| formula | space group | method | remark | result |
|---|---|---|---|---|
| In3PbNa3Br8 | R-3m, #166 | r2SCAN shifted to the HSE06 gap + SOC | - | direct optical absorption onset E_onset at 1 μm⁻¹ 3.34 eV; calculated absorption edge offset above E_g 0.53 eV; direct optical absorption onset E_onset at 10 μm⁻¹ 3.86 eV; linear absorption coefficient (direct transitions, 589 nm) 0.00 per μm; limiting efficiency of a 0.5-micrometre-thick solar cell based on the direct absorption spectrum 1.7 % |
| Rh3InC | Pm-3m | HSE06 | - | calculated E_g 0.0 eV |
| Fe9Ca4O17 | P1, #1 | r2SCAN+U | - | a-axis hole effective mass 1.0 m_e |
| Ni6Sc3Ge2 | Im-3m, #229 | r2SCAN | - | density of states at the Fermi level 0.53 per eV per atom |
| SnSrF4 | P4/mmm, #123 | r2SCAN | - | m_e* 0.52 m_e |
| RaGeF6 | R-3, #148 | r2SCAN | - | m_e* 0.54 m_e |
| CuSnP2O8 | P21/m, #11 | r2SCAN | - | m_e* along b 33 m_e |
| HgMgRb2F6 | Fm-3m, #225 | r2SCAN | - | V/N 16 Å3/atom |
| BaSr2In2 | P4/mbm | r2SCAN | - | Sr quadrupolar coupling constant C_Q (absolute value) 17.2 MHz; frequency of the uppermost Sr NQR line 2.80 MHz; V_zz at the In nucleus 8.93 ×10²¹ V/m²; η_Q(In) 0.21; In quadrupolar coupling constant C_Q (absolute value) 167 MHz; frequency of the uppermost In NQR line 27.7 MHz |
| Zn2RuLa2 | C2/m, #12 | r2SCAN | - | distance between nearest zinc atoms 2.55 Å; NN Ru–Zn separation 2.58 Å; NN La–Ru separation 2.86 Å |
| Al7Cu2Ca3 | R-3m, #166 | r2SCAN | - | Ca 3d PDOS at E_F (states/eV/Ca atom) 0.40; Cu 3d PDOS at E_F (states/eV/Cu atom) 0.071; Al 3p PDOS at E_F (states/eV/Al atom) 0.32 |
| InSbTe2 | P4/mmm, #123 | r2SCAN+rVV10 | metallic, and in good metals electrons carry most of the heat | ratio of bulk modulus to shear modulus 2.47; speed of longitudinal sound waves 3.47 km/s; v_t 1.78 km/s; average sound speed v_avg 1.99 km/s; θ_Debye 190 K; glass limit of κ_lat 0.40 W m⁻¹ K⁻¹ |
| BiAuMg | F-43m, #216 | r2SCAN+rVV10 | - | elastic constant C11 96.5 GPa; elastic constant C12 61.8 GPa; elastic constant C44 27.3 GPa |
| SnCrPdO6 | P42nm, #102 | r2SCAN | - | bulk elastic modulus 229 GPa |
| Pd6CrTa | P4/mmm, #123 | r2SCAN | - | mean Bader basin volume V_Bader of Ta 12.6 Å3; mean Bader basin volume V_Bader of Cr 11.4 Å3; mean Bader basin volume V_Bader of Pd 16.1 Å3 |
| Al2Os3Si3 | P-1, #2 | r2SCAN | - | spin-orbit-corrected cohesive energy E_coh 6.08 eV atom⁻¹ |
| potassium nickel(IV) periodate | P312, #149 | r2SCAN | - | n-type DOS effective mass 8.5 m_e; electron effective density of states (Nc) at 300 K 6.2e+20 cm^-3; energy offset of the second conduction band from the first 0.30 eV; effective hole mass 7.0 m_e; hole DOS effective mass 9.6 m_e; N_v at 300 K 7.5e+20 cm^-3 |
| UY3O7 | Cmcm, #63 | r2SCAN+U | - | U-site μ_spin magnitude (incl. SOC) 0.79 μB; total spin magnetic moment with spin-orbit coupling 0.93 μB per formula unit |
| Ir2NbHfCa | I-4m2, #119 | r2SCAN | - | Im ε_inter at ħω = 3 eV 11; Im ε_inter at ħω = 5 eV 12 |
| L21 Zn2AuAg | - | r2SCAN | - | electron occupation of the 4d subshell per silver atom 9.9; barycentre of the filled part of the Ag 4d band referenced to the Fermi energy -5.42 eV; electron occupation of the 5d subshell per gold atom 9.8; barycentre of the filled part of the Au 5d band referenced to the Fermi energy -5.18 eV; electron occupation of the 3d subshell per zinc atom 10; barycentre of the filled part of the Zn 3d band referenced to the Fermi energy -7.89 eV |
| Sc4Pt2AuZn | R-3m | r2SCAN | - | free-carrier plasma energy without interband screening 4.52 eV; smallest principal Drude plasma energy ħω_p 4.16 eV; lowest-energy plasmon 12.56 eV; plasmonic figure of merit −ε′/ε″ at 633 nm 0.61; solar absorptance at zero transmittance 40 %; T_vis of a 10 nm film 57 % |
| Ba2Pt6GaSn | C2/m | r2SCAN | metallic, and in good metals electrons carry most of the heat | ratio of bulk modulus to shear modulus 2.84; speed of longitudinal sound waves 3.46 km/s; v_t 1.70 km/s; average sound speed v_avg 1.91 km/s; θ_Debye 199 K; glass limit of κ_lat 0.47 W m⁻¹ K⁻¹ |
| AgV3O8 | P-3m1 | r2SCAN shifted to the HSE06 gap | - | static refractive index n(0) 2.48; high-frequency relative permittivity 6.13; real refractive index (589 nm) 3.03; optical birefringence (λ → ∞) 0.200; birefringence (λ = 589 nm) 0.495; direct optical absorption onset E_onset at 1 μm⁻¹ 2.08 eV |
| Al4PtPd3Sr2 | P-4m2, #115 | r2SCAN | - | NN Pd–Al separation 2.52 Å; NN Pt–Al separation 2.52 Å; NN Sr–Pd separation 3.31 Å |
| Y3S4 | I4/mmm, #139 | r2SCAN | - | ρλ figure of merit along the worst transport axis 35.1 ×10⁻¹⁶ Ω m² |
| half-Heusler IrNbGe | F-43m, #216 | r2SCAN | - | E_above_hull 0.0 meV/atom; cohesive energy (E_coh) 6.54 eV atom⁻¹; ρ_calc 11.07 g/cm3; DFT+SOC formation energy -0.723 eV atom⁻¹ |
| CoFe2ScC | P4/mmm, #123 | r2SCAN | - | shear modulus of elasticity 74.3 GPa; E 189 GPa; Poisson's ratio 0.27; ρ_calc 6.42 g/cm3; K 140 GPa; elastic anisotropy (universal index) 0.94 |
| Ir8Rh2Ni | C2/m, #12 | r2SCAN | - | calculated SOC-corrected band gap 0.00 eV |
| PtSe2 | Pbca | r2SCAN+rVV10 | - | distance between nearest selenium atoms 2.42 Å; NN Pt–Se separation 2.43 Å |
| C18H17NO | P-1 | r2SCAN+rVV10 | - | elastic constant C44 4.5 GPa; elastic constant C55 2.7 GPa; elastic constant C66 8.5 GPa; elastic constant C14 -0.2 GPa; elastic constant C15 1.5 GPa; elastic constant C16 0.6 GPa |
| PuLa2Cs3Se6 | C2/m, #12 | r2SCAN+rVV10 | - | width of the fully spin-polarized energy window below the VBM 1.07 eV; energy of the other spin channel's band edge above the conduction band minimum 0.50 eV |
| Ga3IrCa3Ge2 | P-62m, #189 | r2SCAN | - | calculated SOC-corrected band gap 0.00 eV |